Crystal; Symmetry; Case; Functional; Remark; Result
HfZrO4; Cmmm; interstitial arsenic; DD-RSH-CAM; "a lower state may be missing; a charge may not be stable; the carriers may be the host's own; this method missed its lab check"; transition level (4-/5-) below E_c 0.71 eV
interstitial H in amorphous Sn-Zn oxide (Sn:Zn = 1:2); -; 154-atom sample no. 4; HSE06; "a learned potential made the glass; not checked against measurements; the RPA puts such levels lower in energy"; "charge transition level ε(+1/-1) below the CBM using the lowest-energy site of each charge state (-1 state restricted to the hydride) -0.96 eV; energy separation E_C − E_T for the +1/-1 transition between the lowest-energy sites of the two charge states -0.66 eV"
trigonal Te; -; bromine at a substitutional site; DD-RSH-CAM; "an unsure finite-size correction; spin-orbit coupling matters here, and is left out; a charge may not be stable; this method missed its lab check"; "donor ionization energy (+/0) 0.03 eV; acceptor level (0/-) below E_c 0.00 eV"
interstitial H in amorphous In-Mg oxide (In:Mg = 5:1); -; 145-atom sample no. 3; HSE06; "a learned potential made the glass; not checked against measurements; the RPA puts such levels lower in energy"; "charge transition level ε(+1/-1) below the CBM using the lowest-energy site of each charge state (-1 state restricted to the hydride) -1.36 eV; energy separation E_C − E_T for the +1/-1 transition between the lowest-energy sites of the two charge states -1.06 eV"
interstitial hydrogen in amorphous SnO2; -; averaged across sites; r2SCAN; "a learned potential made the glass; not checked against measurements; the RPA puts such levels lower in energy; some of its traps are shallow in r2SCAN, and may ionise in a larger cell"; "transition level (+/-) below E_c -0.96 eV; E_CBM − ε(+1/-1), with any energy-lowering hop made in each charge state -0.97 eV"
H_i in a-In-Hf-Zn-O (In:Hf:Zn = 3:1:2); -; sample-averaged; HISS; "a learned potential made the glass; not checked against measurements"; charge transition level ε(+1/-1) below the CBM using the lowest-energy site of each charge state (-1 state restricted to the hydride) -0.28 eV
H interstitial in amorphous In-Sb-O (In:Sb = 5:1); -; averaged across sites; r2SCAN; "a learned potential made the glass; not checked against measurements; the RPA puts such levels lower in energy"; depth of the (+1/-1) level below the conduction band edge with only the hydride included in charge state -1 -1.57 eV
substitutional N on the O site in amorphous In-Zn-O (In:Zn = 5:1); -; 3-fold O site, pre-defect bonds to In of 2.04/2.07/2.11 Å; r2SCAN; "a learned potential made the glass; not checked against measurements, and a related check on crystals missed; the RPA puts such levels lower in energy; one site in one model; includes a lasting rearrangement of the glass"; transition level (+/-) below E_c -0.15 eV
oxygen vacancy in amorphous indium–tin oxide (In:Sn atomic ratio 9:1); -; 5-site average, 3 In + 1 Sn around O; HSE06; "a learned potential made the glass; not checked against measurements; the RPA puts such levels lower in energy; some of its traps are shallow in r2SCAN, and may ionise in a larger cell; leaves out sites that trap nothing; at some sites another trap is over 1 eV lower"; E_CBM − ε(+2/0), with any energy-lowering hop made in each charge state -0.95 eV
O_i in a-In-Ga-Zn-O (In:Ga:Zn = 1:1:2); -; where the defect of charge 0 is a peroxide species, each O coordinated to Ga and Zn, the first at 1.93 and 2.04 Å, the second at 1.89 and 1.97 Å, respectively; HISS; "a learned potential made the glass; not checked against measurements, and a related check on crystals missed; a single hole may be bound too weakly; one site in one model; includes a lasting rearrangement of the glass"; "acceptor level (0/-) below E_c 1.34 eV; acceptor ionization energy (0/-) 2.00 eV"
H interstitial in amorphous Sn-Zn-O (Sn:Zn = 1:1); -; sample-averaged; HISS; "a learned potential made the glass; not checked against measurements; some of its traps are shallow in r2SCAN, and may ionise in a larger cell"; energy separation E_C − E_T for the +1/-1 transition between the lowest-energy sites of the two charge states -0.26 eV
O_i in a-In-Ga-Zn-O (In:Ga:Zn = 4:2:3); -; at a site where it rests at charge 0 as a peroxide ion, with O bonded to In at 2.12 Å, In at 2.20 Å, In at 2.55 Å, and O bonded to Zn at 1.94 Å, In at 2.18 Å, Ga at 2.23 Å; HSE06; "a learned potential made the glass; not checked against measurements, and a related check on crystals missed; a single hole may be bound too weakly; one site in one model; includes a lasting rearrangement of the glass"; acceptor level (0/-) below E_c 0.51 eV
Ru on N's site in free-standing monolayer h-BN; -; -; rev-vdW-DF2; "the conduction band edge is a weakly bound state; such values missed their lab check"; "donor ionization energy (+/0) 4.42 eV; acceptor level (0/-) below E_c 1.62 eV"
F on O's site in amorphous Ga-Zn oxide (Ga:Zn = 5:1); -; at an O site originally bonded to Ga at 1.83 Å, Ga at 1.84 Å, Ga at 1.92 Å; HSE06 (relaxed in HSE06); "a learned potential made the glass; not checked against measurements; one site in one model; one of its charges may have a lower form; the ion has left its site, so it's more like an interstitial near a neutral vacancy; includes a lasting rearrangement of the glass"; transition level (+/-) below E_c 0.21 eV
H interstitial in amorphous In-Ge-O (In:Ge = 5:1); -; N = 155 atoms, sample 2; r2SCAN; "a learned potential made the glass; not checked against measurements; the RPA puts such levels lower in energy; corrected for the glass's own relaxation"; "charge transition level ε(+1/-1) below the CBM using the lowest-energy site of each charge state (-1 state restricted to the hydride) -1.60 eV; energy separation E_C − E_T for the +1/-1 transition between the lowest-energy sites of the two charge states -1.05 eV"
O_i in a-In-Ga-Zn-O (In:Ga:Zn = 3:1:1); -; site where the defect of charge 0 relaxes into a peroxide species, one O with Zn and Ga neighbors at 1.97 and 2.04 Å, its partner with In neighbors at 2.09 and 2.19 Å; HISS; "a learned potential made the glass; not checked against measurements, and a related check on crystals missed; a single hole may be bound too weakly; one site in one model; includes a lasting rearrangement of the glass"; "acceptor level (0/-) below E_c -0.02 eV; double acceptor level (-/2-) below E_c 1.71 eV; double acceptor level (-/2-) above E_v 1.37 eV"
GeSi3; P-4m2; Br on Ge's site, an ordered alloy; DD-RSH-CAM; this method missed its lab check; donor ionization energy (+/0) 0.14 eV
interstitial O in amorphous In-Ga oxide (In:Ga = 2:1); -; at a site where it rests at charge 0 as a peroxide ion, with O bonded to Ga at 2.07 Å, In at 2.31 Å, In at 2.55 Å, and O bonded to In at 2.14 Å, In at 2.19 Å; HSE06 (relaxed in HSE06); "a learned potential made the glass; not checked against measurements, and a related check on crystals missed; one site in one model"; "acceptor level (0/-) below E_c 0.37 eV; acceptor ionization energy (0/-) 2.18 eV"
H interstitial in amorphous In-W-O (In:W = 5:1); -; N = 165 atoms, sample 1; HSE06 (relaxed in HSE06); "a learned potential made the glass; not checked against measurements; the RPA puts such levels lower in energy"; "charge transition level ε(+1/-1) below the CBM using the lowest-energy site of each charge state (-1 state restricted to the hydride) -0.65 eV; energy separation E_C − E_T for the +1/-1 transition between the lowest-energy sites of the two charge states -0.16 eV"
molecular O2 interstitial defect in amorphous InZnO (In/Zn = 1/2); -; averaged over sites bordering voids; HSE06; "a learned potential made the glass; not checked against measurements, and a related check on crystals missed"; "transition level (0/2-) below E_c 0.63 eV; acceptor level (0/-) below E_c 0.89 eV"
oxygen vacancy in amorphous indium–gallium–zinc oxide (In:Ga:Zn atomic ratio 1:2:1); -; averaged across sites; HSE06; "a learned potential made the glass; not checked against measurements; the RPA puts such levels lower in energy"; "transition level (2+/0) below E_c 0.13 eV; E_CBM − ε(+2/0), with any energy-lowering hop made in each charge state -0.18 eV"
O_i in a-In-Ga-Zn-O (In:Ga:Zn = 2:1:2); -; at a site where it rests at charge 0 as a peroxide ion, with O bonded to Zn at 1.99 Å, Zn at 2.05 Å, and O bonded to Ga at 2.10 Å, In at 2.24 Å, Zn at 2.25 Å; DD-PBE0; "a learned potential made the glass; not checked against measurements, and a related check on crystals missed; a single hole may be bound too weakly; one site in one model"; "double acceptor level (-/2-) below E_c 1.93 eV; double acceptor level (-/2-) above E_v 1.14 eV"
cubic SrTiO3; Pm-3m; interstitial molybdenum; DD-RSH-CAM; "a lower state may be missing; less sure for a partly filled d or f shell; this method missed its lab check"; transition level (5+/4+) below E_c 2.11 eV
rhombohedral BaTiO3; R3m; B on O's site; DD-RSH-CAM; "not converged with the cell's size; the carriers may be the host's own; a charge may not be stable"; triple acceptor level (2-/3-) below E_c 0.66 eV